Computed values

compound	symmetry	case	theory	remark	top optical phonon [cm-1]
PdNi3Si4	Pm	-	GFN1-xTB (tight binding)	doubtful: it relaxed to a cell whose proportions differ from the given one's by over 8%; without LO-TO splitting	320
orthorhombic LiMgN	-	-1.5% biaxial strain in the (100) plane	DFT-PBEsol	without LO-TO splitting	629
AgCu2N	P4/mmm, no. 123	-	PET-OMat-S (machine-learned potential)	without LO-TO splitting	666
GeIn2Te4	R-3m	-	PET-MAD-S 1.6 (machine-learned potential)	without LO-TO splitting	158